Calculated properties

Si0.5Ge0.5(100)-(2×1), with one H on each dimer atom, etch step (*Ge)(*Si)SiH2 → the surface without it + SiH2(g) (SiH2 leaving; once the site has reacted with 1 H2), at the Si that starts bonded to H at 1.49, H at 1.49, Si at 2.35 and Ge at 2.39 Å, whose 2.39 Å bond breaks, whose 2.35 Å bond breaks, 1.22 nm² cell | HSE06-D3(BJ)//r²SCAN+rVV10 with a ωB97M-V cluster correction (remark: r2SCAN+rVV10 missed its lab check on barriers; no saddle was found; one random arrangement of the alloy) | activation barrier: 4.80 eV
α-Al2O3(0001), hydroxylated, 15.3 bridging OH groups/nm², reaction O-H* + Sb(NMe2)3 → O-Sb(NMe2)2* + HNMe2 (first ligand exchange), slab model with a 1.37 nm² lateral cell | HSE06-D3(BJ)//r²SCAN+rVV10 (remark: r2SCAN+rVV10 missed its lab check on barriers) | activation barrier (from the adsorbed state): 0.74 eV | transition-state energy (relative to the separated reactants): -0.26 eV | reverse barrier (from the adsorbed products): 0.44 eV
amorphous SiO2 with a free OH density of 1.4 nm⁻², etch step (*O)3Si(OH) + HF(g) → (*O)3SiF + H2O(g) (HF replacing OH), reacting Si initially has O nearest neighbors at 1.62, 1.64, 1.64 and 1.66 Å and loses its bond to the one at 1.62 Å, 1.45 nm² cell | RPBE//r²SCAN+rVV10 (remark: r2SCAN+rVV10 missed its lab check on barriers; one patch of a glass that a learned potential made; one site of one small amorphous model; other bonds change too; the surface is metastable, as it has a lower form) | activation barrier (from the adsorbed state): 1.30 eV
Si(111) with one H on each top Si atom, etch step Br2(g) → Br (on a further H) + Br (on a further Si), with the surface's Si-Si and Si-H parted, which frees HBr, with the surface's Si-H formed (the first reaction of Br2 near the Si-Si back bond of (*Si)2SiBr2; once the site has reacted with 1 HBr), periodic surface cell, 1.15 nm² in area | RPBE//r²SCAN+rVV10 (remark: r2SCAN+rVV10 missed its lab check on barriers; another bond may react more easily) | activation barrier (from the adsorbed state): 0.86 eV | transition-state energy (relative to the separated reactants): 0.93 eV | reverse barrier: 0.45 eV | overall barrier (largest rise from any state to a later one): 0.93 eV